Calculated properties

gaseous CoH(CO), name: carbonylhydridocobalt by B2GP-PLYP-D3(BJ)//ωB97X-D3(BJ) (remark: not checked against measurements) => VIE 9.13 eV, EA_vert 0.38 eV